Simulation summary

Compound	Symmetry	Case	Theory	Remark	Phonon frequency at 50% cumulative lattice thermal conductivity [THz]	Phonon mean free path at 50% cumulative thermal conductivity [nm]
gallium(III) nitride	-	point defect B_N, charge state -1, 1 unpaired electron, free-carrier scattering neglected, defect concentration 1 × 10²⁰ cm⁻³, T = 300 K, RTA	r²SCAN + T-matrix and Boltzmann transport	this method missed its lab check on dopants that give free carriers; the defect's scattering is probably a little low; leaves out scattering by the defect's spin or reorientation; the change in the bonds probably reaches beyond the atoms calculated	2.7	150
4H-carborundum	-	point defect Asᵢ, 4H, neutral charge state, 1 unpaired e⁻, 1e20 cm⁻³, at 300 K, single-mode relaxation-time approximation	PBEsol (partly with r²SCAN force constants) + T-matrix and Boltzmann transport	the same calculation in r2SCAN missed its lab check; leaves out scattering by the defect's spin or reorientation; from a small supercell, whose images affect the defect strongly; rough, as a distortion around the defect is nearly unstable	2.2	1500
β-Ga2O3	C2/m	interstitial Zn, charge +2, no free-carrier scattering, 1e20 defects/cm³, 300 K, relaxation-time approximation	r²SCAN + T-matrix and Boltzmann transport	this method missed its lab check on dopants that give free carriers; the defect's scattering is probably a little low	1.8	88
aluminium nitride	-	point defect Ni_Al, charge state -2, 1 unpaired electron, free-carrier scattering neglected, defect concentration 1 × 10²⁰ cm⁻³, T = 300 K, RTA	PBEsol (partly with r²SCAN force constants) + T-matrix and Boltzmann transport	the same calculation in r2SCAN missed its lab check on dopants that give free carriers; the defect's scattering is probably a little low; leaves out scattering by the defect's spin or reorientation; sensitive to a small gap between the defect's levels	4.2	100